{"compound": "Al₂O₃ (amorphous) on MoS₂ (monolayer)", "system": "S vacancy (charge -2; spin moment 2 μB; 1.6 Å into the monolayer MoS2 from the interface; nearest its centre are Mo at 2.4 Å, Mo at 2.5 Å and Mo at 2.5 Å) in a stack", "method": "PBEsol on HSE06+D3(BJ) geometries", "remark": "atoms' shifts narrowly missed their lab check; one small model of the interface", "initial-state Mo 3d binding-energy shift caused by the defect (one atom 2.4 Å from the defect's centre) [eV]": -1.44, "initial-state Mo 3d binding-energy shift caused by the defect (mean over 2 atoms 2.5 Å from the defect's centre) [eV]": -1.40, "initial-state S 2p binding-energy shift caused by the defect (one atom 2.9 Å from the defect's centre) [eV]": -0.90, "initial-state S 2p binding-energy shift caused by the defect (one atom 3.0 Å from the defect's centre) [eV]": -0.88, "initial-state S 2p binding-energy shift caused by the defect (mean over 2 atoms 3.1 Å from the defect's centre) [eV]": -0.86, "initial-state S 2p binding-energy shift caused by the defect (one atom 3.2 Å from the defect's centre, the lower in value of 2 sorts there) [eV]": -1.17}
{"compound": "SiO₂ (amorphous) on MoS₂ (monolayer)", "system": "S vacancy with added 2 F (charge +2; 1.2 Å into the monolayer MoS2 from the interface; nearest its centre are F at 1.3 Å, Mo at 2.2 Å and S at 2.2 Å) in a stack", "method": "PBEsol on HSE06+D3(BJ) geometries", "remark": "atoms' shifts narrowly missed their lab check; one small model of the interface", "initial-state Mo 3d binding-energy shift caused by the defect (one atom 3.4 Å from the defect's centre, the higher in value of 2 sorts there) [eV]": 1.25, "initial-state O 1s binding-energy shift caused by the defect (one atom 3.4 Å from the defect's centre) [eV]": 0.39, "initial-state S 2p binding-energy shift caused by the defect (one atom 3.6 Å from the defect's centre) [eV]": 1.12, "initial-state S 2p binding-energy shift caused by the defect (mean over 2 atoms 3.8 Å from the defect's centre) [eV]": 0.88, "initial-state O 1s binding-energy shift caused by the defect (one atom 4.2 Å from the defect's centre) [eV]": 0.42, "initial-state S 2p binding-energy shift caused by the defect (one atom 4.2 Å from the defect's centre) [eV]": 0.84}